According to HSE06 on r²SCAN geometries, an O atom (bonded to 1 In and 2 Ga; 1.62 Å from the defect) at interstitial H (charge -1; as a hydroxyl; nearest metals Ga at 2.2 Å, Ga at 2.4 Å, In at 2.7 Å, In at 3.0 Å and Ga at 3.2 Å) in amorphous indium-gallium oxide (1:5 In:Ga) (remark: such values missed their lab check; a learned potential made the glass; metals trap two of the electrons, and in HSE06 such forms are almost never as stable as charge +1; includes a lasting rearrangement of the glass) has a quadrupole coupling C_Q of ¹⁷O of 3.72 MHz. At the r2SCAN level, an O atom (bonded to 2 Ga and 1 Zn; 2.68 Å from the defect) at an O vacancy holding two H (charge +2; as one H on metal and a hydroxyl; the missing O was bonded to 2 Ga and 2 Zn; nearest metals Zn at 1.5 Å, Ga at 1.9 Å, Zn at 2.2 Å, Ga at 2.3 Å and Ga at 3.3 Å) in In-Ga-Zn oxide (amorphous, 1:3:2 metal atomic ratio) (remark: such values missed their lab check; a learned potential made the glass) shows a quadrupole coupling C_Q of ¹⁷O of 2.97 MHz and a field-gradient asymmetry η of 0.74. At the r2SCAN level, an O atom (bonded to 2 In and 2 Ga; 2.63 Å from the defect) at an O vacancy holding one H (charge +1; as H on metal; the missing O was bonded to 3 Ga; nearest metals Ga at 1.7 Å, Ga at 2.0 Å, Ga at 2.3 Å, Ga at 3.3 Å and In at 3.5 Å) in amorphous indium-gallium oxide (1:1 In:Ga) (remark: such values missed their lab check; a learned potential made the glass) shows a quadrupole coupling C_Q of ¹⁷O of 2.88 MHz and a field-gradient asymmetry η of 0.02. At the r2SCAN level, an O atom (bonded to 2 Ga and 1 Zn; 2.85 Å from the defect) at interstitial H (charge -1; as H on metal; nearest metals Zn at 1.7 Å, Ga at 1.8 Å, Ga at 2.7 Å, Zn at 2.8 Å and Zn at 3.0 Å) in amorphous gallium-zinc oxide (1:2 Ga:Zn) (remark: such values missed their lab check; a learned potential made the glass; usually not the lowest form at this charge; includes a lasting rearrangement of the glass) shows a quadrupole coupling C_Q of ¹⁷O of 5.93 MHz and a field-gradient asymmetry η of 0.47.